| Compound | Case | Method | Remark | Initial-state In 1s binding-energy shift (relative to its element's mean in the defect-free film) [eV] | Initial-state In 1s binding-energy shift (relative to the same atom without the defect) [eV] |
|---|---|---|---|---|---|
| amorphous In-Ga oxide (In:Ga = 1:2) | In atom (bonded to 6 O; 3.66 Å from the defect) at an O vacancy (charge +2; the missing O was bonded to 2 In and 1 Ga; nearest metals Ga at 2.1 Å, In at 2.4 Å, In at 2.7 Å, Ga at 3.0 Å and Ga at 3.4 Å) | r²SCAN | not checked against measurements; a learned potential made the glass; without the cell's charged background, about 0.2 eV higher per unit of positive charge; with the core hole its sign may differ | 0.58 | 0.06 |
| amorphous form of InGaZnO$_4$ | In atom (bonded to 6 O; 3.03 Å from the defect) at interstitial H (charge +1; as a hydroxyl; nearest metals In at 2.4 Å, In at 2.6 Å, Ga at 2.9 Å, In at 3.0 Å and Ga at 3.1 Å) | r²SCAN | not checked against measurements; a learned potential made the glass; without the cell's charged background, about 0.2 eV higher per unit of positive charge; with the core hole its sign may differ | -0.29 | 0.06 |
| amorphous In-Ga-Zn oxide (In:Ga:Zn = 5:1:3) | In atom (with a share of the trapped electrons; neighbours O at 2.11, 2.23, 2.27 and 2.43 Å; nearest metal In at 2.82 Å; 4.17 Å from the defect) at interstitial H (charge -1; as a hydroxyl; nearest metals In at 2.4 Å, In at 2.6 Å, In at 2.6 Å, Ga at 2.7 Å and In at 3.0 Å) | r²SCAN | not checked against measurements; a learned potential made the glass; the structure isn't a minimum in HSE06; it may ionize in a larger cell; metals trap two of the electrons, and in HSE06 such forms are almost never as stable as charge +1; without the cell's charged background, about 0.2 eV higher per unit of positive charge; with the core hole its sign may differ | 0.17 | 0.01 |
| amorphous In-Zn-O with In:Zn = 1:1 | In atom (bonded to 6 O; 3.94 Å from the defect) at interstitial H (charge +1; as a hydroxyl; nearest metals Zn at 2.4 Å, In at 2.5 Å, Zn at 2.6 Å, In at 2.6 Å and In at 2.7 Å) | r²SCAN | not checked against measurements; a learned potential made the glass; without the cell's charged background, about 0.2 eV higher per unit of positive charge; with the core hole its sign may differ | 0.06 | 0.02 |
| non-crystalline In–Ga–Zn oxide with [In]:[Ga]:[Zn] = 3:1:2 | In atom (bonded to 6 O; 3.02 Å from the defect) at interstitial H (charge -1; as a hydroxyl; nearest metals Zn at 2.3 Å, Ga at 2.4 Å, Zn at 2.7 Å, In at 2.8 Å and Ga at 2.8 Å) | r²SCAN | not checked against measurements; a learned potential made the glass; it may ionize in a larger cell; metals trap two of the electrons, and in HSE06 such forms are almost never as stable as charge +1; includes a lasting rearrangement of the glass; without the cell's charged background, about 0.2 eV higher per unit of positive charge; with the core hole its sign may differ | 0.10 | 0.05 |
| non-crystalline In–Ga–Zn oxide with [In]:[Ga]:[Zn] = 3:1:1 | In atom (bonded to 5 O; 3.84 Å from the defect) at interstitial H (charge +1; as a hydroxyl; nearest metals In at 2.4 Å, In at 2.8 Å, Zn at 2.8 Å, In at 2.8 Å and In at 2.9 Å) | r²SCAN | not checked against measurements; a learned potential made the glass; without the cell's charged background, about 0.2 eV higher per unit of positive charge; with the core hole its sign may differ | -0.05 | -0.02 |
| non-crystalline In–Ga–Zn oxide with [In]:[Ga]:[Zn] = 10:1:1 | In atom (bonded to 5 O; 3.11 Å from the defect) at interstitial H (charge -1; as H on metal; nearest metals In at 1.9 Å, In at 2.0 Å, Ga at 2.8 Å, Ga at 3.0 Å and In at 3.1 Å) | r²SCAN | not checked against measurements; a learned potential made the glass; usually not the lowest form at this charge; without the cell's charged background, about 0.2 eV higher per unit of positive charge; with the core hole its sign may differ | 0.23 | 0.00 |
| amorphous In-Zn oxide (In:Zn = 2:1) | In atom (bonded to 5 O; 3.51 Å from the defect) at an O vacancy holding one H (charge +1; as H on metal; the missing O was bonded to 3 In; nearest metals In at 1.8 Å, In at 2.1 Å, In at 3.5 Å, In at 3.6 Å and In at 3.6 Å) | r²SCAN | not checked against measurements; a learned potential made the glass; includes a lasting rearrangement of the glass; without the cell's charged background, about 0.2 eV higher per unit of positive charge; with the core hole its sign may differ | 0.09 | 0.47 |
| amorphous In-Zn-O with In:Zn = 5:1 | In atom (bonded to 5 O; 2.80 Å from the defect) at an O vacancy (charge 0; the missing O was bonded to 4 In; nearest metals In at 1.8 Å, In at 2.0 Å, In at 2.8 Å, In at 2.8 Å and In at 3.7 Å) | r²SCAN | not checked against measurements; a learned potential made the glass; the structure isn't a minimum in HSE06; it may ionize in a larger cell; includes a lasting rearrangement of the glass; with the core hole its sign may differ | -0.05 | -0.14 |
| amorphous In-Ga-Zn oxide (In:Ga:Zn = 1:1:2) | In atom (bonded to 5 O; to 6 O without the defect; 2.45 Å from the defect) at an O vacancy holding two H (charge +2; as one H on metal and a hydroxyl; the missing O was bonded to 2 In and 2 Zn; nearest metals Zn at 1.8 Å, In at 2.1 Å, In at 2.4 Å, Zn at 3.0 Å and Ga at 3.4 Å) | r²SCAN | not checked against measurements; a learned potential made the glass; without the cell's charged background, about 0.2 eV higher per unit of positive charge; with the core hole its sign may differ | 0.79 | 0.39 |
| amorphous In-Ga-O with In:Ga = 2:1 | In atom (bonded to 6 O; 3.55 Å from the defect) at an O vacancy (charge 0; the missing O was bonded to 2 In and 1 Ga; nearest metals In at 1.5 Å, In at 1.8 Å, Ga at 1.9 Å, Ga at 3.5 Å and In at 3.6 Å) | r²SCAN | not checked against measurements; a learned potential made the glass; with the core hole its sign may differ | -0.40 | -0.11 |
| amorphous In-Ga-O with In:Ga = 3:1 | In atom (bonded to 5 O; to 6 O without the defect; 2.96 Å from the defect) at interstitial H (charge -1; as a hydroxyl; nearest metals In at 2.5 Å, In at 2.5 Å, In at 2.8 Å, In at 3.0 Å and In at 3.1 Å) | r²SCAN | not checked against measurements; a learned potential made the glass; it may ionize in a larger cell; metals trap two of the electrons, and in HSE06 such forms are almost never as stable as charge +1; includes a lasting rearrangement of the glass; without the cell's charged background, about 0.2 eV higher per unit of positive charge; with the core hole its sign may differ | 0.30 | 0.24 |
| non-crystalline In–Ga–Zn oxide with [In]:[Ga]:[Zn] = 3:2:1 | In atom (with a share of the trapped electrons; neighbours O at 2.10, 2.27, 2.30, 2.39 and 2.47 Å; nearest metal In at 2.89 Å; 2.82 Å from the defect) at interstitial H (charge -1; as a hydroxyl; nearest metals Ga at 2.3 Å, Zn at 2.5 Å, Ga at 2.6 Å, In at 2.8 Å and In at 2.8 Å) | r²SCAN | not checked against measurements; a learned potential made the glass; metals trap two of the electrons, and in HSE06 such forms are almost never as stable as charge +1; includes a lasting rearrangement of the glass; without the cell's charged background, about 0.2 eV higher per unit of positive charge; with the core hole its sign may differ | 0.36 | -0.12 |
| amorphous In-Ga-Zn oxide (In:Ga:Zn = 2:1:1) | In atom (bonded to 6 O; 3.91 Å from the defect) at interstitial H (charge -1; as H on metal; nearest metals In at 1.8 Å, Ga at 2.6 Å, Zn at 2.7 Å, Zn at 2.7 Å and In at 2.7 Å) | r²SCAN | not checked against measurements; a learned potential made the glass; usually not the lowest form at this charge; includes a lasting rearrangement of the glass; without the cell's charged background, about 0.2 eV higher per unit of positive charge; with the core hole its sign may differ | -0.36 | -0.28 |
| amorphous In-Ga-Zn oxide (In:Ga:Zn = 4:2:3) | In atom (bonded to 5 O; 3.35 Å from the defect) at an O vacancy holding one H (charge -1; as H on metal; the missing O was bonded to 3 In; nearest metals In at 1.4 Å, In at 2.1 Å, In at 2.3 Å, Zn at 2.9 Å and Zn at 3.3 Å) | r²SCAN | not checked against measurements; a learned potential made the glass; it may ionize in a larger cell; metals trap two of the electrons, and in HSE06 such forms are almost never as stable as charge +1; without the cell's charged background, about 0.2 eV higher per unit of positive charge; with the core hole its sign may differ | 0.14 | -0.04 |
| amorphous In-Ga-Zn oxide (In:Ga:Zn = 4:1:1) | In atom (neighbours O at 2.08, 2.12, 2.18, 2.20, 2.23 and 2.37 Å; nearest metal Zn at 3.15 Å; 2.9 Å from the defect) at interstitial H (charge +1; as a hydroxyl; nearest metals In at 2.4 Å, In at 2.8 Å, In at 2.8 Å, In at 2.9 Å and Ga at 3.0 Å) | r²SCAN | not checked against measurements; a learned potential made the glass; without the cell's charged background, about 0.2 eV higher per unit of positive charge; with the core hole its sign may differ | -0.19 | 0.42 |
| amorphous In-Ga-O with In:Ga = 1:1 | In atom (bonded to 5 O; to 6 O without the defect; 3.89 Å from the defect) at interstitial H (charge -1; as a hydroxyl; nearest metals Ga at 2.4 Å, In at 2.6 Å, In at 2.7 Å, Ga at 2.8 Å and Ga at 2.9 Å) | r²SCAN | not checked against measurements; a learned potential made the glass; the structure isn't a minimum in HSE06; metals trap two of the electrons, and in HSE06 such forms are almost never as stable as charge +1; includes a lasting rearrangement of the glass; without the cell's charged background, about 0.2 eV higher per unit of positive charge; with the core hole its sign may differ | 0.23 | -0.23 |
| non-crystalline In–Ga–Zn oxide with [In]:[Ga]:[Zn] = 5:1:6 | In atom (with a share of the trapped electrons; neighbours O at 2.10, 2.21, 2.26 and 2.60 Å; nearest metal In at 2.86 Å; 4.55 Å from the defect) at interstitial H (charge -1; as a hydroxyl; nearest metals Zn at 2.4 Å, Zn at 2.5 Å, In at 2.6 Å, In at 2.6 Å and In at 3.1 Å) | r²SCAN | not checked against measurements; a learned potential made the glass; it may ionize in a larger cell; metals trap two of the electrons, and in HSE06 such forms are almost never as stable as charge +1; includes a lasting rearrangement of the glass; without the cell's charged background, about 0.2 eV higher per unit of positive charge; with the core hole its sign may differ | 0.45 | -0.08 |
| non-crystalline In–Ga–Zn oxide with [In]:[Ga]:[Zn] = 1:1:4 | In atom (bonded to 6 O; 2.79 Å from the defect) at interstitial H (charge +1; as a hydroxyl; nearest metals Zn at 2.5 Å, In at 2.6 Å, Ga at 2.7 Å, In at 2.8 Å and Zn at 2.9 Å) | r²SCAN | not checked against measurements; a learned potential made the glass; without the cell's charged background, about 0.2 eV higher per unit of positive charge; with the core hole its sign may differ | 0.09 | 0.07 |
| amorphous In-Zn-O with In:Zn = 1:3 | In atom (with a share of the trapped electrons; neighbours O at 2.20, 2.21, 2.23, 2.26 and 2.39 Å; nearest metal Zn at 2.88 Å; 1.75 Å from the defect) at an O vacancy (charge 0; the missing O was bonded to 2 In and 2 Zn; nearest metals In at 1.7 Å, Zn at 2.3 Å, In at 2.5 Å, Zn at 2.6 Å and Zn at 3.1 Å) | r²SCAN | not checked against measurements; a learned potential made the glass; it may ionize in a larger cell; includes a lasting rearrangement of the glass; with the core hole its sign may differ | 0.18 | 0.23 |
| amorphous In-Ga-Zn oxide (In:Ga:Zn = 1:3:2) | In atom (neighbours O at 2.05, 2.06 and 2.21 Å; H at 1.73 Å; nearest metal Ga at 3.05 Å; 1.73 Å from the defect) at interstitial H (charge -1; as H on metal; nearest metals In at 1.7 Å, Zn at 1.9 Å, Ga at 2.3 Å, Ga at 2.9 Å and In at 3.3 Å) | r²SCAN | not checked against measurements; a learned potential made the glass; usually not the lowest form at this charge; without the cell's charged background, about 0.2 eV higher per unit of positive charge; with the core hole its sign may differ | 0.47 | 0.15 |